Relaxed structures from a DFT study of these cases:
- Sc in place of one Al atom in the top plane of the Al-terminated NiAl(100) surface
- Sc in place of one Al atom 2.9 Å below the Al-terminated NiAl(100) surface
- Sc in place of one Al atom 5.7 Å below the Al-terminated NiAl(100) surface

They can include metastable forms, forms that only their symmetry keeps from distorting, and reference structures, such as a clean host or a free molecule. Many lattices were held, and may come from another functional. Learned potentials proposed many of the starting structures, and made any amorphous part.

A slab (39 Al, 32 Ni and 1 Sc atoms), relaxed in rev-vdW-DF2 with the first 24 atoms held:
72
Lattice="8.1419 0 0 0 8.1419 0 0 0 25" pbc="T T F"
Al 2.035 0 5.5
Al 6.106 0 5.5
Al 0 2.035 5.5
Al 4.071 2.035 5.5
Al 2.035 4.071 5.5
Al 6.106 4.071 5.5
Al 0 6.106 5.5
Al 4.071 6.106 5.5
Ni 0 0 6.939
Ni 4.071 0 6.939
Ni 2.035 2.035 6.939
Ni 6.106 2.035 6.939
Ni 0 4.071 6.939
Ni 4.071 4.071 6.939
Ni 2.035 6.106 6.939
Ni 6.106 6.106 6.939
Al 2.035 0 8.379
Al 6.106 0 8.379
Al 0 2.035 8.379
Al 4.071 2.035 8.379
Al 2.035 4.071 8.379
Al 6.106 4.071 8.379
Al 0 6.106 8.379
Al 4.071 6.106 8.379
Ni 0 -0.001 9.831
Ni 4.071 0 9.839
Ni 2.035 2.035 9.839
Ni 6.107 2.035 9.839
Ni 0 4.072 9.831
Ni 4.071 4.071 9.839
Ni 2.035 6.106 9.831
Ni 6.107 6.106 9.831
Al 0 2.035 11.255
Al 4.071 2.035 11.258
Al 2.033 4.073 11.259
Al 6.109 4.073 11.259
Al 0 6.106 11.259
Al 4.071 6.106 11.255
Al 2.033 8.14 11.259
Al 6.109 8.14 11.259
Ni 2.028 2.035 12.679
Ni 6.114 2.035 12.679
Ni 0 4.079 12.68
Ni 4.071 4.079 12.679
Ni 2.027 6.106 12.68
Ni 6.114 6.106 12.68
Ni 0 8.134 12.68
Ni 4.071 8.134 12.679
Al 0 2.035 14.128
Al 4.07 2.036 14.1
Al 2.019 4.088 14.14
Al 6.122 4.087 14.139
Al 4.07 6.107 14.128
Al 2.019 8.125 14.14
Al 6.122 8.125 14.14
Al 0 6.106 14.185
Ni 4.07 0.002 15.557
Ni 2.037 2.036 15.555
Ni 6.104 2.035 15.555
Ni 4.071 4.069 15.556
Ni 0 4.095 15.655
Ni 2.009 6.106 15.658
Ni 6.131 6.105 15.656
Ni -0.001 8.116 15.656
Al 4.071 2.036 16.937
Al 2.082 0.049 17.016
Al 6.059 0.047 17.017
Al 8.141 2.035 16.971
Al 2.081 4.022 17.017
Al 6.059 4.022 17.017
Al 4.07 6.106 16.971
Sc 8.141 6.106 17.465

A slab (39 Al, 32 Ni and 1 Sc atoms), relaxed in rev-vdW-DF2 with the first 24 atoms held:
72
Lattice="8.1419 0 0 0 8.1419 0 0 0 25" pbc="T T F"
Al 2.035 0 5.5
Al 6.106 0 5.5
Al 0 2.035 5.5
Al 4.071 2.035 5.5
Al 2.035 4.071 5.5
Al 6.106 4.071 5.5
Al 0 6.106 5.5
Al 4.071 6.106 5.5
Ni 0 0 6.939
Ni 4.071 0 6.939
Ni 2.035 2.035 6.939
Ni 6.106 2.035 6.939
Ni 0 4.071 6.939
Ni 4.071 4.071 6.939
Ni 2.035 6.106 6.939
Ni 6.106 6.106 6.939
Al 2.035 0 8.379
Al 6.106 0 8.379
Al 0 2.035 8.379
Al 4.071 2.035 8.379
Al 2.035 4.071 8.379
Al 6.106 4.071 8.379
Al 0 6.106 8.379
Al 4.071 6.106 8.379
Ni 2.041 2.035 9.828
Ni 6.101 2.035 9.828
Ni 0 4.076 9.828
Ni 4.071 4.08 9.843
Ni 2.045 6.106 9.843
Ni 6.097 6.107 9.843
Ni 0 8.137 9.828
Ni 4.071 8.133 9.843
Al 0 2.035 11.249
Al 4.071 2.036 11.238
Al 0 6.107 11.238
Al 2.032 0.003 11.265
Al 6.109 0.004 11.265
Al 2.032 4.068 11.265
Al 6.109 4.068 11.265
Al 4.071 6.107 11.281
Ni 4.071 0.006 12.693
Ni 2.085 2.036 12.667
Ni 6.056 2.036 12.667
Ni 0 4.121 12.666
Ni 4.071 4.065 12.693
Ni 2.029 6.106 12.693
Ni 6.112 6.107 12.693
Ni 0 8.092 12.667
Sc 0 2.036 14.181
Al 4.071 2.036 14.176
Al 2.05 4.086 14.171
Al 6.091 4.087 14.171
Al -0.001 6.105 14.176
Al 4.07 6.107 14.154
Al 2.05 8.126 14.171
Al 6.09 8.127 14.171
Ni 4.07 4.081 15.659
Ni 2.043 6.106 15.659
Ni 6.096 6.107 15.659
Ni 4.07 8.134 15.66
Ni 8.141 8.087 15.75
Ni 2.089 2.036 15.752
Ni 6.053 2.036 15.752
Ni 8.141 4.123 15.755
Al 4.07 6.108 17.047
Al 0 2.034 17.067
Al 4.07 2.036 17.086
Al 2.05 4.086 17.056
Al 6.09 4.087 17.056
Al 8.141 6.107 17.086
Al 2.049 8.126 17.055
Al 6.091 8.127 17.056

A slab (39 Al, 32 Ni and 1 Sc atoms), relaxed in rev-vdW-DF2 with the first 24 atoms held:
72
Lattice="8.1419 0 0 0 8.1419 0 0 0 25" pbc="T T F"
Al 2.035 0 5.5
Al 6.106 0 5.5
Al 0 2.035 5.5
Al 4.071 2.035 5.5
Al 2.035 4.071 5.5
Al 6.106 4.071 5.5
Al 0 6.106 5.5
Al 4.071 6.106 5.5
Ni 0 0 6.939
Ni 4.071 0 6.939
Ni 2.035 2.035 6.939
Ni 6.106 2.035 6.939
Ni 0 4.071 6.939
Ni 4.071 4.071 6.939
Ni 2.035 6.106 6.939
Ni 6.106 6.106 6.939
Al 2.035 0 8.379
Al 6.106 0 8.379
Al 0 2.035 8.379
Al 4.071 2.035 8.379
Al 2.035 4.071 8.379
Al 6.106 4.071 8.379
Al 0 6.106 8.379
Al 4.071 6.106 8.379
Ni 0.057 0 9.824
Ni 4.013 0 9.824
Ni 2.035 2.042 9.846
Ni 6.106 2.093 9.824
Ni 0.007 4.071 9.846
Ni 4.064 4.071 9.846
Ni 6.106 6.049 9.824
Ni 2.035 6.1 9.846
Al 2.035 0 11.296
Sc 6.106 0 11.299
Al 0.019 2.054 11.294
Al 4.052 2.054 11.294
Al 2.035 4.071 11.295
Al 6.106 4.071 11.295
Al 0.018 6.088 11.294
Al 4.052 6.088 11.294
Ni 2.035 2.037 12.744
Ni 0.001 4.071 12.743
Ni 4.069 4.071 12.744
Ni 2.035 6.104 12.744
Ni 0.059 0 12.771
Ni 4.01 0 12.771
Ni 6.106 2.096 12.771
Ni 6.106 6.046 12.771
Al 6.105 0 14.216
Al 4.071 2.034 14.197
Al 8.14 2.034 14.197
Al 2.035 4.07 14.19
Al 6.106 4.071 14.227
Al 4.071 6.107 14.198
Al 8.14 6.107 14.198
Al 2.034 8.141 14.227
Ni 0.006 0 15.707
Ni 4.06 -0.001 15.707
Ni 2.035 2.042 15.696
Ni 6.106 2.044 15.707
Ni 0.008 4.071 15.698
Ni 4.064 4.07 15.697
Ni 2.034 6.098 15.697
Ni 6.105 6.098 15.707
Al 6.104 0 17.055
Al 0.001 2.037 17.06
Al 4.069 2.036 17.06
Al 2.036 4.07 17.064
Al 6.106 4.071 17.069
Al 0 6.106 17.06
Al 4.069 6.105 17.06
Al 2.033 8.141 17.07
